PBEsol predicts that the (11$\bar{2}$0) trigonal BaIrGeO$_6$ surface (P312, #149) (10.2 Å film) (remark: not the ground state; doubtful: the cell isn't fully relaxed) has a surface energy of 0.63 J/m².
vdW-DF-C09 gives the (101) tetragonal SrGa$_6$ surface (P4/nbm, #125) (11.9 Å film) (remark: doubtful: it includes the strain energy of another functional's geometry) a surface energy of 0.92 J/m².
r²SCAN gives the (110) tetragonal Ti$_2$MoCu surface (P4/mmm, #123) (8.9 Å film) a surface energy of 2.18 J/m².
MACE-MPA-0 (machine-learned potential) gives the (010) orthorhombic Ta$_2$NbW$_3$ surface (Cmmm, #65) (20.4 Å film) a surface energy of 2.86 J/m².
PBEsol gives the (110) tetragonal Sc$_3$Ni$_2$Ga surface (P4/mmm, #123) (4.5 Å film) a surface energy of 1.37 J/m².
r²SCAN gives the (100) surface of SrYSe2F (P4/nmm) (4.1 Å film) (remark: doubtful: it includes the strain energy of another functional's geometry) a surface energy of 0.56 J/m².
r2SCAN+rVV10 predicts that the (010) orthorhombic K$_2$BC$_3$N$_3$ surface (Fdd2, #43) (6.6 Å film) has a surface energy of 0.29 J/m².
r²SCAN predicts that the (100) tetragonal Ni$_6$SnTeSe surface (I4mm, #107) (3.7 Å film) has a surface energy of 1.28 J/m².
SOGGA predicts that the (001) triclinic Ba$_2$Sr$_2$Ca$_3$ surface (P$\bar{1}$, #2) (17.4 Å film) (remark: doubtful: it includes the strain energy of another functional's geometry) has a surface energy of 0.50 J/m².
PBEsol gives the (010) surface of CaMn2Bi2 (P21/m) (8.1 Å film) (remark: not the ground state) a surface energy of 0.84 J/m².
r2SCAN+SOC predicts that the (110) surface of TiTaMoRh (F-43m) (6.6 Å film) has a surface energy of 2.77 J/m².
LDA predicts that the (010) monoclinic ScOF surface (P2$_1$/c, #14) (7.7 Å film) (remark: doubtful: it includes the strain energy of another functional's geometry) has a surface energy of 2.20 J/m².
r²SCAN gives the (010) monoclinic ZnBi$_2$O$_4$ surface (C2/m, #12) (8.5 Å film) a surface energy of 0.66 J/m².
optPBE-vdW predicts that the (001) orthorhombic UTcC$_2$ surface (Pnma, #62) (16.4 Å film) (remark: doubtful: it includes the strain energy of another functional's geometry) has a surface energy of 2.76 J/m².
r2SCAN+rVV10 predicts that the (010) orthorhombic Ag$_2$GeSSe$_2$ surface (Cmc2$_1$, #36) (3.6 Å film) has a surface energy of 0.34 J/m².
r²SCAN gives the (100) surface of Cs2PdH4 (P42/mnm) (9.2 Å film) a surface energy of 0.19 J/m².
r²SCAN predicts that the (010) monoclinic Cs$_2$Al$_2$P$_2$S surface (C2/m, #12) (7.9 Å film) has a surface energy of 0.45 J/m².
BEEF-vdW predicts that the (10$\bar{1}$0) hexagonal TiAl$_2$ surface (P6$_3$/mmc, #194) (13.2 Å film) (remark: doubtful: it includes the strain energy of another functional's geometry) has a surface energy of 1.63 J/m².
HSE06 gives the (11$\bar{2}$0) hexagonal BaAgSi surface (P6$_3$/mmc, #194) (6.6 Å film) (remark: doubtful: it includes the strain energy of another functional's geometry) a surface energy of 0.73 J/m².
HSEsol gives the (11$\bar{2}$0) rhombohedral BaBiO$_3$ surface (9.3 Å film) (remark: doubtful: it includes the strain energy of another functional's geometry) a surface energy of 0.60 J/m².
LDA gives the (10$\bar{1}$0) hexagonal AgF surface (P6$_3$/mmc, #194) (5.3 Å film) (remark: doubtful: it includes the strain energy of another functional's geometry) a surface energy of 0.41 J/m².
WC predicts that the (010) monoclinic FePdSb$_4$ surface (P2$_1$/c, #14) (12.7 Å film) (remark: doubtful: it includes the strain energy of another functional's geometry) has a surface energy of 0.70 J/m².
LDA predicts that the (101) surface of Mg4NbRh5 (P4/mmm) (12.2 Å film) (remark: doubtful: it includes the strain energy of another functional's geometry) has a surface energy of 2.36 J/m².
r²SCAN gives the (11$\bar{2}$0) trigonal SrMgIrO$_6$ surface (P312, #149) (10.4 Å film) a surface energy of 0.47 J/m².
GAM predicts that the (010) orthorhombic ordered Mg$_{0.4}$Zn$_{0.6}$S$_{0.2}$Se$_{0.8}$ surface (Imm2, #44) (8.1 Å film) (remark: doubtful: it includes the strain energy of another functional's geometry) has a surface energy of 0.37 J/m².
PET-OMat-S (machine-learned potential) predicts that the (100) orthorhombic ZrAuAl$_2$ surface (Cmcm, #63) (10.2 Å film) has a surface energy of 1.52 J/m².
MACE-MPA-0 (machine-learned potential) gives the (100) surface of CuZn2Al (Pmmn) (8.6 Å film) a surface energy of 0.61 J/m².
r²SCAN gives the (110) surface of Rh2CoAl (Fm-3m) (4.2 Å film) a surface energy of 2.05 J/m².
LDA predicts that the (10$\bar{1}$0) rhombohedral IrRh$_2$CoAl$_4$ surface (R$\bar{3}$m, #166) (6.0 Å film) (remark: doubtful: it includes the strain energy of another functional's geometry) has a surface energy of 2.85 J/m².
PBEsol gives the (110) tetragonal Zr$_2$Ni$_2$GaSb surface (I$\bar{4}$2d, #122) (4.2 Å film) a surface energy of 1.92 J/m².
LDA predicts that the (001) monoclinic TiSiGe surface (P2/c, #13) (8.4 Å film) (remark: doubtful: it includes the strain energy of another functional's geometry) has a surface energy of 2.04 J/m².
PET-OMAD-S (machine-learned potential) gives the (110) tetragonal BaScZn$_2$ surface (P4/mmm, #123) (5.0 Å film) a surface energy of 0.60 J/m².